DFT results

amorphous In-Ga-Zn-O (In:Ga:Zn = 2:3:1), In atom (neighbours O at 2.09, 2.09, 2.11, 2.15, 2.23 and 2.61 Å; nearest metal Ga at 3.23 Å), quenched, defect-free, sample ID 7 | LAK ΔSCF on r2SCAN geometries (remark: not checked against measurements; a learned potential made the glass) | XPS chemical shift ΔE_b of the In 3d level relative to its mean in the defect-free film: -0.26 eV
titanium carbide (TiC) [Fm-3m], calcium diffusion by exchange with a vacancy, Ti sublattice, paired with V_Ti, rich limits at the elemental references or the onset of spontaneous vacancy formation, other compounds not considered | RPBE on r2SCAN geometries (remark: the same calculation in r2SCAN missed its lab check; an upper bound; a lower path may be missing; diffusion in real samples may be far faster) | activation energy for diffusion including vacancy formation in the titanium-rich limit: 6.69 eV | activation energy for diffusion including vacancy formation in the carbon-rich limit: 6.19 eV
2H-aluminum nitride, Y_Al–V_N center, charge 0, spin 1/2, about Cs symmetry, nucleus: N with 3 Al at 1.86 to 1.87 Å and 1 Y at 2.26 Å, 2.26 Å from the atom with the most spin | HSE06 | isotropic ¹⁴N hfcc: -0.40 MHz | ¹⁴N dipolar HFCC A_dip (A∥ = A_iso + 2A_dip): 0.90 MHz | ¹⁴N nuclear quadrupole coupling constant: -0.81 MHz | η: 0.12 | integrated spin magnetization in the atom's Voronoi volume: 0.021 electrons | p-orbital spin population in the atom's PAW sphere: 0.005 electrons
amorphous InZnO_x (In/Zn = 5/1), O atom (of those within 4 Å) whose 1s level changes most at an O vacancy (charge +2) | r2SCAN with half a core hole (remark: such values missed their lab check; a learned potential made the glass; some sites aren't minima in HSE06; some sites include a lasting rearrangement of the glass) | onset energy E_onset of the O K absorption edge at 0.25 Mb (average of 34 site values, 1 eV broadening, calibrated against the measured ZnO peak): 531.03 eV | photon energy at which the O K-edge absorption cross-section rises to 0.25 Mb (lowest of 34 sites, 1 eV broadening, calibrated on the experimental ZnO peak): 529.89 eV | max E_onset of the O K edge (34 sites, σ_abs = 0.25 Mb, broadening 1 eV, aligned to exp. ZnO peak): 531.62 eV | O K-edge onset std. dev. (1σ, 34 sites): 0.35 eV | O K-edge XANES onset at 0.25 Mb (mean of the 4 sites with 2 In and 1 Zn nearest neighbours, broadened by 1 eV, energy scale aligned to the measured ZnO peak): 531.04 eV | photon energy at which the O K-edge absorption cross-section rises to 0.25 Mb (mean of the 7 sites where the absorber is bonded to 3 In, 1 eV broadening, calibrated on the experimental ZnO peak): 530.64 eV
Si40O40N18C10H14 model of amorphous SiOCN with 11 at.% hydrogen, reaction Si-C + HCl → Si-Cl + H-C of one molecule with one Si-C bond, scission of one 1.98 Å bond chosen for its low-lying transition state, with 3 O and 1 C around the attacked silicon and 2 H and 2 Si around the leaving carbon, whose other bonds lie 101°, 102° and 140° from it | PBE0-D3(BJ) on r2SCAN+rVV10 geometries (remark: not checked against measurements; the glass is a bond-switching model; includes a lasting rearrangement of the glass) | pre-reaction complex (PRC) formation energy from the free gas molecule and the empty glass host: 0.12 eV
amorphous InGaZnO4 with 6.9 OH per nm², band of the Si-H stretch of SiH2 bonded to N and O (the higher in wavenumber of 2 such; one mode per cell) at the reacting site before the step O-SiH2(NHtBu)* + H2O → O-SiH2(OH)* + tBuNH2 (earlier: SiH2(NHtBu)2 binds at O-H and loses NHtBu as tBuNH2), 1.2 nm² cell | PBEsol (remark: one small patch, and a learned potential made the glass) | average interatomic distance in the bonds that stretch: 1.492 Å
borosilicate glass (BSG) with 4 B atoms per 15 Si atoms (Si30B8O72 cell), one HF molecule, at one cell's bottleneck, in a ring of 8 Si and 8 O atoms, centred 1.85 Å from the nearest atom of the undisturbed glass, closest contact H to O 1.63 Å | r2SCAN on r2SCAN+rVV10 geometries (remark: not checked against measurements; the glass is a bond-switching model) | permeation barrier (highest point on the lowest-barrier path through the glass, relative to the free gas): 0.08 eV | diffusion activation energy E_D (maximum along the most favourable pathway through the glass, measured from the most stable site): 0.52 eV
β-Si3N4(10-10) with surface densities of 4.5 nm⁻² for NH2 and 4.5 nm⁻² for NH, band of the rock of NH2 bonded to Si (the lower in wavenumber of 2 such; 2 modes per cell) at the reacting site after the step N-H* + HfCl4 → N-HfCl3* + HCl, simulation cell of 1.3 nm² | PBEsol (remark: not checked against measurements; the product may have lower forms; less sure, as it couples to atoms that were held; rough, from few k-points) | sum of the two in-plane components of the infrared intensity per cell: 88 km/mol
amorphous In-Ga-Zn oxide (In:Ga:Zn = 2:1:1), In atom (bonded to 6 O; 3.90 Å from the defect) at an O vacancy holding two H (charge 0; as two H on metals; the missing O was bonded to 1 In, 2 Ga and 1 Zn; nearest metals Ga at 1.7 Å, Zn at 1.8 Å, In at 2.2 Å, Ga at 3.1 Å and In at 3.7 Å) | LAK on r2SCAN geometries (remark: such values missed their lab check, which had only other elements; a learned potential made the glass) | ¹¹⁵In NQCC (C_Q): -107 MHz
C [Fd-3m], Be on C's site next to a vacancy of C, charge +1, spin 1/2, about Cs symmetry, nucleus: C with 4 C at 1.54 to 1.57 Å, 2.44 Å from the atom with the most spin | DD-PBE0 on HSE06 geometries (remark: may not be the lowest state of this charge) | isotropic HFCC for ¹³C: 11.4 MHz | dipolar part of the ¹³C hyperfine interaction, (A∥ − A_iso)/2: 2.50 MHz | integrated spin magnetization in the atom's Voronoi volume: 0.019 electrons
Te-site-doped CdTe (F-43m) with 2.3×10²⁰ Br atoms per cm³ (1.56% of that sublattice), ordered array of charge-neutral dopants, undoped lattice constants from r2SCAN+rVV10 | r2SCAN (remark: not checked against measurements) | mean linear strain ε_lin if the fixed-cell constraint were released: 0.101 % | linear lattice dilation per unit dopant density: 4.46 Å^3 | computed E_g(strained) − E_g(unstrained) for the dopant-induced lattice strain alone: -0.010 eV
zincblende boron arsenide, Zr_B center, defect charge +1, Zr relaxes away from the ideal site | HSE06 (partly with r2SCAN force constants) + T-matrix (remark: not checked against measurements; from a small supercell, whose images affect the defect strongly) | minimum resonant phonon-scattering frequency, sharp or broad, from the phase shifts δ(ω): 3.4 THz
β-silicon carbide, Ag_Si center, 3C polytype, charge +1, spin 1, about C3v symmetry, nucleus: C with 4 Si at 1.89 Å, 2.92 Å from the atom with the most spin, mean of 3 alike | PBEsol on HSE06 geometries | isotropic HFCC for ¹³C: 3.16 MHz | dipolar part of the ¹³C hyperfine interaction, (A∥ − A_iso)/2: 1.55 MHz | integrated spin magnetization in the atom's Voronoi volume: 0.027 electrons
amorphous In-Ga-Zn-O (In:Ga:Zn = 1:4:1), In atom (with a share of the trapped electrons; neighbours O at 2.16, 2.16 and 2.17 Å; nearest metal Zn at 2.63 Å; 4.05 Å from the defect) at an O vacancy holding one H (charge -1; as H on metal; the missing O was bonded to 1 In, 1 Ga and 1 Zn; nearest metals Ga at 1.7 Å, In at 2.0 Å, Zn at 2.2 Å, Ga at 3.2 Å and Ga at 3.7 Å) | r2SCAN ΔSCF (remark: not checked against measurements; a learned potential made the glass; metals trap two of the electrons, and in HSE06 such forms are almost never as stable as charge +1; without the cell's charged background, about 0.2 eV higher per unit of positive charge) | XPS chemical shift ΔE_b of the In 3d level relative to its mean in the defect-free film: -0.75 eV
Ru2Al3 [I4/mmm], Bi on Al's site, the lowest of the inequivalent sites | r2SCAN (remark: not checked against measurements) | Bi impurity formation energy, referenced to bulk Bi and bulk Al: 3.06 eV
gaseous Cr(CO)4(PMe3), name: tetracarbonyl(trimethylphosphine)chromium | ωB97X-D3(BJ) | zero-point energy: 4.086 eV
alpha-alumina [R-3c], Mg_Al–Si_Al center, most stable geometry for each charge state | HSE06 (remark: the supercell may bias an open shell's anisotropy; not checked against measurements) | sensitivity of the defect formation energy to biaxial tensile strain in the (001) plane, charge state +1, electron chemical potential at the VBM: 1 meV/% | lowest slope of formation energy vs. tensile strain among defect orientations, uniaxial stress along [100], charge +1, Fermi level at the valence band maximum: -3 meV/% | maximum strain derivative of the defect formation energy over orientations, uniaxial tension along [100], charge state +1, Fermi level at the VBM: 7 meV/%
4-atom Fe cluster on bare CoSi2(111), ending in a Si-Co-Si trilayer, lowest-energy structure found, unreacted with the surface | r2SCAN+rVV10 (remark: this method missed its lab check; its magnetic state differs between methods; the flat form isn't level) | energy per atom to break the cluster up completely into isolated adatoms on the surface: -0.67 eV | detachment energy of one atom to an isolated adatom: -0.61 eV | formation energy per metal atom (reference: bulk metal): 0.00 eV | E_b/n relative to isolated gas-phase atoms (positive = bound): 4.89 eV | E_2 + E_2 − E_N (adsorbed clusters, N the total number of atoms): 0.80 eV
zero-bias MIM junction of FE ZrO2(001) (Pca2_1) with Nb(110) on both sides, ferroelectric thickness 8 cation layers, mismatch strain applied to the bcc Nb metal, abrupt junctions, one domain, P referred to centrosymmetric cubic fluorite | r2SCAN+rVV10 (remark: this method missed its lab check; includes any change in the interface's bonding) | n-type Schottky barrier for P away from the electrode relative to P toward it: 0.23 eV | eff. screening length: 0.020 Å
vapor-phase oxidative addition (OA) step PtCl2(CO) + Cl2 → PtCl4(CO) | transition-state theory with Eckart tunneling on ωB97M-V//ωB97X-D3(BJ) (remark: this method missed its lab check on rates; spin-contaminated; may be far slower at low pressure) | log10 of the high-pressure-limit rate constant (cm³ molecule⁻¹ s⁻¹) at 100 °C: -19.5 | log10 of the high-pressure-limit rate constant (cm³ molecule⁻¹ s⁻¹) at 200 °C: -18.3 | log10 of the high-pressure-limit rate constant (cm³ molecule⁻¹ s⁻¹) at 300 °C: -17.5 | log10 of the high-pressure-limit rate constant (cm³ molecule⁻¹ s⁻¹) at 400 °C: -16.9
reaction ZrCp2Cl* + Al(CH3)3Cl* → Zr(CH3)Cp2Cl* + Al(CH3)2Cl* on Al-terminated D023-ZrAl3(110) | optB88-vdW//rev-vdW-DF2 (remark: the same calculation in rev-vdW-DF2 missed its lab check; a lower minimum lies just before the saddle; only an estimate, as no saddle converged) | ΔE‡ from the separately adsorbed reactants: 1.11 eV
hydroxylated w-ZnO(10-10), 3.0 OH_t + 3.0 OH_b + 3.0 H2O per nm², Si atom (in Cl5Si2; bonded to 2 Cl and Si, and to O of the surface) of the adsorbed product of the step O-H* + Si2Cl6 → O-Si(SiCl3)Cl2* + HCl (SiCl3 = trichlorosilyl), adsorbed at a surface density of 0.75 × 10¹⁴ per cm² | r2SCAN ΔSCF on r2SCAN+rVV10 geometries (remark: not checked against measurements; the product may have lower forms) | Si 2p3/2 CLS vs. the Si site with 3 Cl and one Si as bonded neighbors in gas-phase Si2Cl6: -2.15 eV | initial-state contribution to the Si 2p3/2 core-level shift relative to Si bonded to 3 Cl and Si in gas-phase Si2Cl6: -1.34 eV | Si 2p3/2 BE shift due to final-state effects (ref. Si bound to 3 Cl and Si in Si2Cl6 vapour): -0.81 eV
interstitial O near the interface of amorphous Al2O3 on amorphous InGaZn4O7, 4.3 Å into the amorphous InGaZn4O7 from interface 1, bonded to 1 Ga + 1 In + 2 Zn at charge 0, bonded to 2 Al + 1 In + 1 Zn at charge -2 | TASK (remark: one site in one model; the glass itself may hold the carrier; includes a wider rearrangement of the stack; the defect moves or rebonds away from this site; not converged with the cell's size; its depth differs with its charge; the same calculation in HSE06 missed its lab check) | thermodynamic transition level ε(0/-2) relative to the valence band maximum of amorphous InGaZn4O7: 0.68 eV
zincblende gallium arsenide [F-43m], O_As–Si_Ga center, charge +1, spin 1/2, about C1 symmetry, nucleus: Ga with 4 As at 2.45 to 2.47 Å, 4.09 Å from the atom with the most spin | r2SCAN on HSE06 geometries (remark: this charge is never the stable one) | integrated spin magnetization in the atom's Voronoi volume: 0.021 electrons